Calculated properties

HISS run on O-vacancy defect near the Al2O3–4H-SiC(0001) interface, 2.2 Å into the amorphous Al2O3 from interface 2, the C face, (000-1), of 4H-SiC against Al2O3, at a site bonded to 3 Al, Fermi level at the VBM of 4H-SiC, against O2 molecules (remark: one site in one model; includes a wider rearrangement of the stack; not checked against measurements) finished: E_form(q = +1) = 4.34 eV
DD-PBE0 run on one F atom replacing one O atom in amorphous In-Ga-Zn oxide (In:Ga:Zn atomic ratio 2:3:1) (remark: a learned potential made the glass; not checked against measurements; some of its traps are shallow in r2SCAN, and may ionise in a larger cell) finished: standard deviation among sites of the thermodynamic charge transition level (+1/-1) = 0.41 eV
LAK + Boltzmann transport with a constant mean free path run on SrNiSn3 (space group No. 107), r2SCAN-optimized geometry (remark: the same calculation in r2SCAN missed its lab check) finished: 295 K Hall concentration (unsigned, from the mean Hall coefficient) = 4.95 ×10²² cm⁻³, 295 K Hall mobility per nm of MFP = 0.627 cm²/(V s)
harmonic transition-state theory on optB88-vdW//rev-vdW-DF2 run on the reaction CNH* → CN* + H* on N/Ti-terminated TiN(100) (remark: the same calculation in rev-vdW-DF2 missed its lab check on barriers) finished: log10 of the forward rate coefficient in s⁻¹ at 200 °C = 9.7, log10 of the forward rate coefficient in s⁻¹ at 300 °C = 10.7, log10 of the forward rate coefficient in s⁻¹ at 400 °C = 11.4, log10(k_rev/s⁻¹) at 300 °C, per site at unit coverages = 4.3
transition-state theory on r2SCAN+rVV10 run on amorphous Si3N4 with 4.3 NH2 and 4.3 NH per nm², bis(ethylbenzene)molybdenum adsorbed, 1.16 nm² cell (remark: not checked against measurements; a structure isn't fully relaxed; crowded by its periodic images; one patch of a glass that a learned potential made; the slab has a lower form) finished: activation energy of non-dissociative desorption at 250 °C (Arrhenius) = 0.91 eV, log₁₀ of the Arrhenius prefactor for desorption of the intact molecule, in s⁻¹, at 250 °C = 17.9, log10 of the rate coefficient for molecular desorption in s⁻¹ at 150 °C = 7.0, log10 of the rate coefficient for molecular desorption in s⁻¹ at 250 °C = 9.2, log10 of the rate coefficient for molecular desorption in s⁻¹ at 350 °C = 10.5, log10 of the rate coefficient for molecular desorption in s⁻¹ at 450 °C = 11.5
DFT-PBEsol run on cluster of 3 Ti atoms on adsorbate-free Si(100) in the p(2×2) buckled-dimer reconstruction, most stable configuration found, no reaction with the surface (remark: the same calculation in r2SCAN+rVV10 missed its lab check; may include a change of the surface itself; an atom lies within the surface; rests on an intact structure that is metastable against reacting with the surface; the flat form isn't level) finished: cluster binding energy per atom vs. separated adatoms on the surface (positive = bound) = -0.24 eV, detachment energy of one atom to an isolated adatom = 0.24 eV, formation energy per atom with respect to bulk metal = 0.08 eV, per-atom atomisation energy of the adsorbed cluster into gas-phase atoms, leaving the clean slab = 5.74 eV
HSE06 on r2SCAN geometries run on a-InGaZnO (In:Ga:Zn = 2:1:3), O atom (bonded to 1 In and 2 Zn; to 1 In and 3 Zn without the defect; 3.33 Å from the defect) at an O vacancy (charge 0; the missing O was bonded to 1 In and 2 Zn; nearest metals In at 1.2 Å, Zn at 2.3 Å, Zn at 2.4 Å, In at 3.0 Å and Zn at 3.1 Å) (remark: such values missed their lab check; a learned potential made the glass; includes a lasting rearrangement of the glass) finished: nuclear quadrupole coupling constant C_Q of ¹⁷O = 3.60 MHz
LAK on r2SCAN geometries run on a-InGaZnO (In:Ga:Zn = 1:2:1), O atom (bonded to 2 Ga and 1 Zn at 1.80 to 1.95 Å), pristine, quenched model 3 (remark: such values missed their lab check; a learned potential made the glass) finished: nuclear quadrupole coupling constant C_Q of ¹⁷O = 4.83 MHz
DFT-HSE06 run on diamond-cubic germanium, interstitial Ta diffusion, path: the lowest for long-range travel, charge +1 (remark: the same calculation in r2SCAN missed its lab check) finished: minimum eigenvalue of ΔPij = Pij(saddle) − ⟨Pij(ground state)⟩, averaged over orientations, P being the elastic dipole tensor (positive for expansion) = 3.6 eV, ΔP2 (ΔP1 ≤ ΔP2 ≤ ΔP3), principal values of the saddle-point elastic dipole minus the orientation-averaged ground-state dipole, positive = expansive = 6.1 eV, largest eigenvalue of ΔPij = Pij(saddle) − ⟨Pij(ground state)⟩ averaged over orientations (positive for lattice expansion) = 12.8 eV
a collision-limit estimate on ωB97M(2)//PBE0-D3(BJ) run on gas-phase reaction [Hf(NCO)4]2 → 2 Hf(NCO)4 (remark: not checked against measurements) finished: log10(k∞,max/s⁻¹) at 200 °C = 5.7, log10(k∞,max/s⁻¹) at 300 °C = 7.9, log10(k∞,max/s⁻¹) at 400 °C = 9.5
ωB97M-V//ωB97X-D3(BJ) run on gaseous HfH, name: hafnium monohydride (remark: spin-contaminated) finished: ΔE_relax (cation, neutral geometry → cation geometry) = -0.06 eV
r2SCAN+rVV10 run on Ru(0001) with 1 ML of H in fcc sites, surface Ru atom (bonded to 2 H and 9 Ru; level with the adsorbate-free surface's top heavy atom; one of 3 alike) beside reacted (3-aminopropyl)triethoxysilane (turned into C9H24NO3Si (with H from the slab, with no bond to the surface)), at a coverage of 0.63/nm² (remark: other products may be lower) finished: minimum bond distance r_min(Ru–H) = 1.87 Å, longest Ru-H bond distance = 1.88 Å, min. Ru-Ru bond distance = 2.60 Å, largest bonded Ru–Ru distance = 2.72 Å